Task: estimate the r2SCAN+rVV10 result for FeIn$_3$O$_5$(OH)$_2$ in R3m.
Answer: mass per unit volume 5.88 g/cm3, formation energy ΔE$_{cp}$ relative to the most competing phases 42 meV/atom and cohesive energy E$_c$ 4.54 eV atom⁻¹

Q: What does r2SCAN+rVV10 give for Cs2Zr(BO3)2 in R-3m?
A: The mass per unit volume is 4.68 g/cm3, the formation energy ΔE$_{cp}$ relative to the most competing phases is -10 meV/atom and the cohesive energy E$_c$ is 6.23 eV atom⁻¹.

Task: estimate the r²SCAN result for magnesium titanium nitride (Mg$_2$Ti$_3$N$_5$) in I4$_1$/a.
Answer: mass per unit volume 4.54 g/cm3, formation energy ΔE$_{cp}$ relative to the most competing phases 17 meV/atom, cohesive energy E$_c$ 5.77 eV atom⁻¹ and D(E$_F$) 0.22 per eV per atom

Task: estimate the r²SCAN result for CsSnPO$_4$ in P-1.
Answer: mass per unit volume 3.91 g/cm3 and cohesive energy E$_c$ 4.85 eV atom⁻¹

Q: What does GGA-PBE give for lanthanum uranium selenide (LaU$_2$Se$_4$) in I-42d?
A: The mass per unit volume is 8.98 g/cm3, the formation energy ΔE$_{cp}$ relative to the most competing phases is 58 meV/atom, the cohesive energy E$_c$ is 5.27 eV atom⁻¹ and the D(E$_F$) is 1.44 per eV per atom.

Task: estimate the r²SCAN result for niobium lead selenide (NbPb$_8$Se) in P3m1.
Answer: mass per unit volume 10.61 g/cm3, formation energy ΔE$_{cp}$ relative to the most competing phases 50 meV/atom, cohesive energy E$_c$ 3.28 eV atom⁻¹ and D(E$_F$) 0.49 per eV per atom

Q: What does r²SCAN give for barium calcium manganese oxide (Ba$_2$Ca$_2$Mn$_3$O$_9$) in Imm2?
A: The mass per unit volume is 5.26 g/cm3, the formation energy ΔE$_{cp}$ relative to the most competing phases is 58 meV/atom and the cohesive energy E$_c$ is 5.35 eV atom⁻¹.

Q: What does r²SCAN give for Sr2RhGa3 in P6/mmm?
A: The mass per unit volume is 5.39 g/cm3, the cohesive energy E$_c$ is 3.44 eV atom⁻¹ and the D(E$_F$) is 0.73 per eV per atom.